DFT results

r2SCAN run on MgSrSSe (No. 160) (remark: without LO-TO splitting) finished: ω_max(Γ) = 267 cm^-1
N12 run on Zn4SeS2Te (No. 8) finished: directionally averaged hole effective mass (harmonic mean) = 0.318 m0, ΔE_mix vs. Cm Zn4S3Te and Cm Zn4Se3Te = 8.951 meV/atom